Calculated properties

[r²SCAN+rVV10] clean Si(100)-p(2×2) with buckled dimers, surface Si atom (bonded to 3 Si, and to C of the adsorbate; 0.5 Å below the adsorbate-free surface's top heavy atom) beside intact adsorbed Mo(CO)6, coverage 0.85 per nm² (remark: at best metastable, as a reacted form is lower): smallest bonded Si–Si distance = 2.33 Å, upper end of the Si–Si bond-length range = 2.34 Å, length of the Si-C bond to the adsorbed species = 1.96 Å
[r²SCAN+rVV10] bare TiSi2 (001) substrate (C54 phase), surface Si atom (bonded to 2 Si and 4 Ti, and to Mo of the adsorbate; 0.1 Å below the adsorbate-free surface's top heavy atom; one of 2 alike) beside reacted MoF6 (split into F4Mo (on Si and Ti) and 2 × F (on Ti)), coverage 0.64 per nm² (remark: the thin slab distorts; the surface is metastable, as it has a lower form; other products may be lower): smallest bonded Si–Si distance = 2.43 Å, upper end of the Si–Si bond-length range = 2.56 Å, smallest bonded Si–Ti distance = 2.51 Å, longest Si–Ti bond length = 2.81 Å, length of the Si-Mo bond to the adsorbed species = 2.50 Å